Formula	Space group	Case	Functional	Remark	Result	observed
Mo3VSe3Te5	P3m1	at 3 GPa	r2SCAN+rVV10	-	calculated VBM–CBM gap 0.00 eV	-
Pr2Zr2O5S2	I4/mmm	+3% (001) biaxial strain	hybrid DFT (HSE06)	-	maximum local spin moment 1.904 μ_B	-
silicon(IV) oxide	Cc	shear strain of +4.5% between the [010] and [001] directions	PET-MAD-S 1.6 (machine-learned potential)	-	energy difference ΔE with respect to the unstrained lattice 2.702 meV/atom; shear stress σ_s 1.217 GPa	-
GaTeS	P21/c	-	DFT (r2SCAN)	doubtful: the gap is so narrow that the bands may be crossed or inverted	calculated direct band gap 0.388 eV	-
CdSnAsSb	Cc	+2% uniaxial strain along [001]	MACE-MPA-0 (machine-learned potential)	-	volume 32.7 Å³ per atom	-
V2PdAu	P4/mmm	-	DFT (PBEsol)	-	volume 14.2 Å³ per atom	-
LaMnPtGe2	I-4m2	-3% (001) biaxial strain	PET-OMat-S (machine-learned potential)	-	volume 18.7 Å³ per atom	-
krypton	P63/mmc	at a pressure of 8 GPa	MS-B86bl	-	effective mass of electrons 0.37 m₀	Kr (solid, Fm-3m) at ambient pressure: electron mass = 0.5 m_e (from Wannier series of methyl iodide impurity, impurity absorption spectra)
BaSrMgGa2Sb4	Cm	-	mBEEF	doubtful: it includes the strain energy of another functional's geometry	enthalpy of formation -0.62 eV per atom	-
Fe2Pd3Ni3	Pmmm	-	DFT-LDA	without LO-TO splitting	highest optical phonon frequency at Γ 263 cm-1	-
LaH2Cl	R-3m	-	rev-vdW-DF2	-	effective mass of electrons 3.04 m₀	-
Al9Tl3N2	P-3m1	-	MS-B86bl	-	D(E) averaged from about 0.4 eV below to about 0.4 eV above E_F 0.346 states/eV per atom	-
Mg6MnO8	Fm-3m	+1% uniaxial strain along [001], other dimensions held	DFT-LDA	-	total magnetic moment per atom 0.20 μB per atom	-
C2ClNO	P-1	at 1.5 GPa	MGGAC	doubtful	directionally averaged hole effective mass (harmonic mean) 4.439 m₀	-
Sc2BiSb	P3m1	P3m1 ordering, 12% unlike pairs	hybrid DFT (HSE06)	doubtful: it includes the strain energy of another functional's geometry	relative energy vs. the P3m1 ordering with 25% heteroatomic pairs 0.109 meV/atom	-
RuIrNi3Al5	P4mm	+1% biaxial strain in the (001) plane	DFT (r2SCAN)	-	D(E) averaged from about 0.2 eV below to about 0.2 eV above E_F 0.400 states/eV per atom; average of the two in-plane principal stresses (tension taken as positive) 1.787 GPa	-